Task: estimate the r2SCAN result for the Ag1 Cu1 Na2 Pd1 Pt1(010) surface (P2_1/m, No. 11).
Answer: adsorption energy of whole H2O in r2SCAN -0.68 eV

Task: estimate the r2SCAN result for the Au2 C2 Ti3(0001) surface (P6_3mc, No. 186).
Answer: adsorption energy of whole H2O in r2SCAN -0.25 eV

Task: estimate the r2SCAN result for the (10-1) surface of NaMnZnIn14As16 (C2).
Answer: adsorption energy of whole H2O in r2SCAN -0.80 eV

Q: What does r2SCAN give for the Ir2 Rh2 Sb1 Si3(100) surface (P2_1/c, No. 14)?
A: The adsorption energy of whole H2O in r2SCAN is -0.17 eV.

Q: What does r2SCAN give for the (010) surface of FeNi4N (Cmmm)?
A: The adsorption energy of whole H2O in r2SCAN is -0.19 eV.

Q: What does r2SCAN give for the (001) surface of Ir2Au4Be3 (I4/mmm)?
A: The adsorption energy of whole H2O in r2SCAN is -0.23 eV.

Q: What does r2SCAN give for the (0001) surface of Ta2HgC (P-3m1)?
A: The adsorption energy of whole H2O in r2SCAN is -0.20 eV.

Task: estimate the r2SCAN result for the As2 Bi1 Ga4 Ge1(010) surface (Pmm2, No. 25).
Answer: adsorption energy of whole H2O in r2SCAN -0.59 eV

Task: estimate the r2SCAN result for the Cu1 Ni2 Pt9 Sc1 Zn3(101) surface (Pmmm, No. 47).
Answer: adsorption energy of whole H2O in r2SCAN -1.04 eV

Q: What does r2SCAN give for the (110) face of manganese mononitride (MnN) (P4/mmm, No. 123)?
A: The adsorption energy of whole H2O in r2SCAN is -0.43 eV.

Task: estimate the r2SCAN result for the C2 Nb1 S1 Ta2(0001) surface (P6_3/mmc, No. 194).
Answer: adsorption energy of whole H2O in r2SCAN -1.48 eV

Q: What does r2SCAN give for the Pd1 Ta1 W2(112) surface (P4_2/mmc, No. 131)?
A: The adsorption energy of whole H2O in r2SCAN is -1.11 eV.